DFT results

- Σ5 (201) twin boundary in B20 CoSi: r2SCAN + Landauer transport (remark: this method missed its lab check on pure metals' clean boundaries; sensitive to the cell, as the crystal has few channels; may not be converged) specific resistance for spin-up electrons 305 fΩ m², spin-down channel area-specific resistance 534 fΩ m²
- α-Al₂O₃ (R-3c), Sb-for-Al substitution: r2SCAN d_NN(Sb–O) at q = +2 1.92 Å, displacement of Sb from the lattice site in charge state +2 0.01 Å, d_NN(Sb–O) at q = -1 2.07 Å, displacement of Sb from the lattice site in charge state -1 0.61 Å, d_NN(Sb–O) at q = -2 2.08 Å, displacement of Sb from the lattice site in charge state -2 0.77 Å
- monoclinic Pd₅As (C2/m), r²SCAN geometry, a < b < c setting: r2SCAN + Boltzmann transport with a constant mean free path (remark: not checked against measurements) Δρ_⊥/ρ_0 (orbital, averaged over three axes, Bλ = 100 T·nm) 2.0 %, Δρ_⊥/ρ_0 (orbital, averaged over three axes, Bλ = 1000 T·nm) 48 %, orbital Δρ/ρ (B ∥ I, three-axis average, Bℓ = 100 T nm) 1.2 %, orbital Δρ/ρ (B ∥ I, three-axis average, Bℓ = 1000 T nm) 28 %
- gas-phase reaction Sn(NEt2)4 + NH3 → Sn(NH2)(NEt2)3 + HNEt2: transition-state theory on PBE0-D3(BJ) (remark: not checked against measurements; the barrier from the reactants' complex may be much higher) log10 k_eff (s⁻¹) per molecule at 100 Pa co-reactant pressure and 200 °C -2.0, log10 k_eff (s⁻¹) per molecule at 100 Pa co-reactant pressure and 300 °C -1.3, log10 k_eff (s⁻¹) per molecule at 100 Pa co-reactant pressure and 400 °C -0.8
- L1_2-Al₃Sc Σ5(310)[001] STGB with interstitial N, solute coverage of 1.89 nm⁻²: r2SCAN + Landauer transport (remark: this method missed its lab check on pure metals' clean boundaries; may not be converged) ΔRA relative to the clean boundary 0.47 fΩ m², Sharvin-corrected specific resistance 2.26 fΩ m², mean electron reflection probability 56.6 %, area-normalised Landauer conductance, G/A 0.2507 ×10¹⁵ S/m²
- Te_Mo in free-standing monolayer 2H-MoTe₂: HSE06 (remark: such values missed their lab check) E(+2/+1) - E_VBM -0.38 eV, E_CBM - E(+2/+1) 1.95 eV, Fermi-level position of the +2/+1 charge-state transition, with the vacuum level as zero -5.60 eV, E(+1/0) - E_VBM 0.24 eV, E_CBM - E(+1/0) 1.33 eV, Fermi-level position of the +1/0 charge-state transition, with the vacuum level as zero -4.98 eV
- bare buckled-dimer Si(100), p(2×2) cell, following fluorine adsorption to 1.7 × 10¹⁴ cm⁻², surface unit cell of 1.18 nm²: RPBE//r2SCAN+rVV10 (remark: r2SCAN+rVV10 missed its lab check on level shifts) vacuum level offset between the modified and unmodified surfaces (modified minus unmodified), referenced to the bulk-like region of the slab 0.30 eV
- AP-stacked bilayer ZrSe₂ along the sliding path from AbC AcB to AbC BaC, stacking written from the bottom layer up, anion sites capitalized: optB86b-vdW (remark: not checked against measurements; sensitive to the choice of valence shells) Frenkel-Kontorova shear soliton energy 0.617 eV/nm, tensile DW energy (FK model) 0.971 eV/nm, tensile soliton width (Frenkel-Kontorova model) 6.86 nm
- Σ17 (410)[001] symmetric tilt grain boundary in CsCl-type RuAl: r2SCAN + Landauer transport (remark: this method missed its lab check on pure metals' clean boundaries; a lower structure may exist) Sharvin-corrected specific resistance 1.05 fΩ m², mean electron reflection probability 57.5 %, area-normalised Landauer conductance, G/A 0.5490 ×10¹⁵ S/m²
- low-density a-InGaZnO₄ (ρ = 4.75 g/cm³), In atom (neighbours O at 2.07, 2.08, 2.15, 2.18 and 2.36 Å; nearest metal Zn at 3.04 Å; 2.5 Å from the defect) at an O vacancy (charge +1; the missing O was bonded to 2 In and 1 Zn; nearest metals In at 2.0 Å, In at 2.5 Å, Zn at 2.7 Å, Ga at 3.3 Å and In at 3.6 Å): r2SCAN (remark: a learned potential made the glass; this form is never the stable one in HSE06) s-orbital spin population in the atom's PAW sphere 0.001 electrons, p-projected spin density integrated over the atomic PAW sphere 0.000 electrons, on-site d spin population (PAW sphere) 0.002 electrons
- rhombohedral LiTaO₃ (R3c), LiNbO₃-type, uniaxial tension along [2-1-13], other stress components relaxed: HSE06 on r2SCAN geometries (remark: the same calculation in r2SCAN missed its lab check) ideal tensile strength estimated at the r2SCAN peak strain 12.4 GPa
- compressively strained SiO₂/Si(001) (1.5% biaxial), Si atom (bonded to 4 Si at 2.33 to 2.34 Å; 2.6 Å from the defect's centre; 8.9 Å into the Si from the interface) at interstitial H (charge -1; 9.0 Å into the Si from the interface) in a stack: HSE06 ΔSCF (remark: atoms' shifts narrowly missed their lab check; one small model of the interface; the frozen core made Si's shifts 12% too large in test molecules) Si 2p CLS vs. the same atom with the defect absent -0.59 eV
- hydroxylated hexagonal La₂O₃(0001) surface at a coverage of 10.0 OH nm⁻², surface O atom (bonded to 2 La, and to Zr of the adsorbate; level with the adsorbate-free surface's top heavy atom) beside the adsorbed product of the step O-H* + ZrCp(NMe2)3 → O-Zr(C5H5)(NMe2)2* + HNMe2, adsorbed at a surface density of 0.83 × 10¹⁴ per cm²: r2SCAN on r2SCAN+rVV10 geometries (remark: one of several forms of this termination; the surface is metastable, as it has a lower form; the product may have lower forms; a little less sure, as it converged slowly) O Bader charge (core-hole state, incl. hole charge) -0.79 e
- amorphous HfO₂ film surface with an areal OH density of 6.7/nm², reaction O-H* + HfI4 → O-HfI3* + HI at a full inhibitor layer of aniline (bound by aniline + OH* → C6H6N* + H2O; 4.2 per nm²), supercell area 1.19 nm², p_gas = 10 Pa: transition-state theory on HSE06-D3(BJ)//r2SCAN+rVV10 (remark: not checked against measurements; a higher saddle may lie on the way; one patch of a glass that a learned potential made; other bonds change too; with estimated vibrations) log10 of the net rate per site in s⁻¹ at 150 °C, ignoring competing reactions -19.1, log10 of the net rate per site in s⁻¹ at 250 °C, ignoring competing reactions -15.9, log10 of the net rate per site in s⁻¹ at 350 °C, ignoring competing reactions -13.6
- clean (110) surface of tungsten, reaction [C2H5O]* + Mo(PhEt)2 → [C2H5O]Mo(PhEt)* + PhEt (Mo(PhEt)2 = bis(ethylbenzene)molybdenum) at a full inhibitor layer of ethanol (bound by EtOH → C2H5O* + ½ H2; 6.7 per nm²), 1.48 nm² surface unit cell: optB88-vdW//r2SCAN+rVV10 (remark: not checked against measurements; from a constrained structure, not a true saddle; its electronic state is in doubt) TS energy relative to separated reactants 4.96 eV, reaction barrier from the adsorbed state 5.91 eV
- amorphous SiO2 with 4.1 Si-CH3 per nm², etch step (*O)3Si(CH3) + HCl(g) → (*O)3SiCl + CH4(g) (HCl replacing CH3), at the Si that starts bonded to O at 1.62, O at 1.64, O at 1.67 and C at 1.85 Å, whose 1.85 Å bond breaks, 1.45 nm² cell: HSE06-D3(BJ)//r2SCAN+rVV10 (remark: may include the release of crowding strain; one patch of a glass that a learned potential made; one site of one small amorphous model) calculated electronic gap of the thin product slab (surface states included, no gas-phase products present) 7.02 eV, vacuum-aligned highest occupied level of the product slab, free of gaseous products -8.21 eV, E_LUMO − E_vac of the slab (after the step, any gaseous product desorbed) -1.19 eV
- hexagonal Zr₄Al₃ (P6/mmm), substitutional C (C_Al) in the off-centre configuration: r2SCAN (remark: another form has nearly the same energy) defect relaxation volume (189-site supercell) -8.2 Å³, d_min(defect–Al) 2.18 Å, C defect-atom offset from the site center, Δr 0.90 Å, Bader charge of the C defect atom -2.18 e
- L12 Pt₃Ga (Pm-3m), crystal structure from r2SCAN: PBEsol + Boltzmann transport with a constant mean free path (remark: the same calculation in r2SCAN missed its lab check; the lattice has imaginary phonons at 295 K in one or more functionals) 1/(e·abs(mean R_H)) at 295 K 3.11 ×10²² cm⁻³, Hall mobility per nanometre of carrier mean free path (T = 295 K) 1.72 cm²/Vs
- m-ZrO₂ (space group P21/c) with substitutional La at 3.12% and Ga at 3.12% of cation sites plus charge-compensating vacancies at 1.56% of O sites, stress-free, Zr₃₀LaGaO₆₃ SQS supercell, one configuration: r2SCAN+rVV10 mean static k value at fixed strain 20.3, minimum principal value of the static relative permittivity tensor at fixed strain 17.1, middle eigenvalue of the static dielectric tensor at fixed strain 21.4, highest principal component of the static clamped-strain permittivity 22.5
- Ru(0001) with adsorbed RuCl₃: rev-vdW-DF2 (remark: some starts fell apart, so it may be short-lived) zero-point energy change on adsorption (ΔZPE) 0.02 eV, sum of net atomic Bader charges over the adsorbate -0.93 e, ΔΦ upon adsorption (1 adsorbate per 1.02 nm²) -0.15 eV, largest harmonic frequency of the adsorbed species 270 1/cm
- gas-phase dissociative ionization e⁻ + V(OMe) → V + OCH3⁺ (rearranged) + 2 e⁻: r2SCAN-D4//ωB97X-D3(BJ) (remark: not checked against measurements; a ground state's spin is unsure) thermodynamic threshold energy at 0 K 11.80 eV
- wurtzite-type GaN with lutetium substituted on 16.7% of the cation sites, fully relaxed, one Ga₄₀Lu₈N₄₈ SQS, lowest unconstrained polarization switching pathway found for 48 f.u.: r2SCAN (remark: not checked against measurements) polarisation switching barrier 94.3 meV per formula unit
- fcc Cs, crystal structure from r2SCAN: LAK ρ₀λ product (constant mean free path approximation) 31.6 ×10⁻¹⁶ Ω m²
- amorphous InGaZnO_x (In/Ga/Zn molar ratio 1/3/2), Zn atom (bonded to 4 O; 2.58 Å from the defect) at interstitial H (charge -1; as a hydroxyl; nearest metals Zn at 2.6 Å, In at 2.6 Å, In at 2.7 Å, Ga at 3.0 Å and Ga at 3.1 Å): HSE06 on r2SCAN geometries (remark: such values missed their lab check; a learned potential made the glass; metals trap two of the electrons, and in HSE06 such forms are almost never as stable as charge +1) nuclear quadrupole coupling constant C_Q of ⁶⁷Zn -28.3 MHz
- the reaction NH3* + I* → NH2* + HI* on Mo/N-terminated β-Mo2N(001): harmonic transition-state theory on r2SCAN+rVV10//rev-vdW-DF2 (remark: the same calculation in rev-vdW-DF2 missed its lab check on barriers; the program warned about an electronic state) log10 of the forward reaction rate per site in s⁻¹ at unit coverages and 200 °C -12.7, log10 of the forward reaction rate per site in s⁻¹ at unit coverages and 300 °C -8.3, log10 of the forward reaction rate per site in s⁻¹ at unit coverages and 400 °C -5.2
- clean (100) facet of the cubic polymorph of TaN (distorted structure), Si atom (in Cl2HSi; bonded to H and 2 Cl, and to Ta of the surface) of reacted SiHCl3 (split into Cl2HSi (on Ta) and Cl (on Ta)), adsorbed at a surface density of 0.65 × 10¹⁴ per cm²: r2SCAN ΔSCF on r2SCAN+rVV10 geometries (remark: not checked against measurements; the thin slab distorts; the surface is metastable, as it has a lower form; the slab is probably too thin, so it may be 0.4 eV off; other products may be lower) Si 2p3/2 binding energy shift vs. gaseous SiHCl₃ (reference Si bonded to H and 3 Cl) after adding the work function of the surface without the adsorbate -4.81 eV, initial-state part of the Si 2p3/2 shift (relative to Si bonded to H and 3 Cl in gaseous SiHCl3, after adding the adsorbate-free surface's work function) -1.79 eV, final-state (screening) part of the Si 2p3/2 shift (relative to Si bonded to H and 3 Cl in gaseous SiHCl3, after adding the adsorbate-free surface's work function) -3.02 eV
- α-Si₃N₄ (P31c), Hf-for-Si substitution, 6c site, 4-fold coordinated by nitrogen, average site–N distance 1.74 Å: G₀W₀@r2SCAN + r2SCAN relaxation energies (remark: spin-orbit coupling matters here, and is left out; less sure for a partly filled d or f shell; an unsure finite-size correction; the carriers may be the host's own; a charge may not be stable; the host's gap may be too narrow; not converged with the cell's size; not checked against measurements) E(−2/−3) - E_VBM 6.13 eV, E(−3/−4) - E_VBM 6.16 eV
- amorphous InGaZnO_x (In/Ga/Zn molar ratio 5/1/6), O atom (neighbours Ga at 2.02 Å (which has 4 O), Zn at 2.03 Å (4 O), In at 2.14 Å (5 O), In at 2.15 Å (5 O); 2.39 Å from the defect) at an O vacancy (charge 0; the missing O was bonded to 1 In, 1 Ga and 2 Zn; nearest metals Ga at 1.7 Å, In at 1.8 Å, Zn at 1.9 Å, Zn at 2.8 Å and Zn at 2.9 Å), broadening width 1 eV, energies corrected to reproduce the experimental peak in ZnO: LAK with a full core hole on r2SCAN geometries (remark: not checked against measurements; a learned potential made the glass) O K-edge σ_abs at peak 1 of 3 1.16 Mb, absolute height of the 2nd of 3 peaks in the oxygen K-edge absorption spectrum 0.70 Mb, O K-edge XANES peak cross-section (peak 3 of 3) 0.39 Mb
- H atom transfer from adsorbed CH₂NCH₂ to the Si-terminated (112) surface of tetragonal MoSi₂, leaving CH₂NCH*: r2SCAN+rVV10//rev-vdW-DF2 (remark: not checked against measurements) energy of reaction with all species adsorbed separately 0.27 eV
- single interstitial Rb atom in a-SiO₂, charge state +1, averaged over cells: PBEsol on r2SCAN geometries (remark: the same calculation in r2SCAN missed its lab check; a learned potential made the glass) diffusion barrier for 10 Å of travel starting at the global-minimum site 0.95 eV
- cyclo[C(C)CCHCHCH]* -> CHCHCHC(C)C* on Ni/Si-terminated NiSi(111): harmonic transition-state theory on rev-vdW-DF2 (remark: this method missed its lab check on barriers) decadic logarithm of the backward rate coefficient in s⁻¹ at 300 °C 7.0
- isolated Cu adatom on Co(0001) with 25% W in the top layer: transition-state theory on RPBE (remark: not checked against measurements; the added element's arrangement is assumed) k_hop per path along the easiest direction (T = 25 °C) 1.6e+09 s⁻¹, k_hop per path along the easiest direction (T = 100 °C) 6.4e+09 s⁻¹, k_hop per path along the easiest direction (T = 250 °C) 3.1e+10 s⁻¹, k_hop per path along the easiest direction (T = 400 °C) 7.4e+10 s⁻¹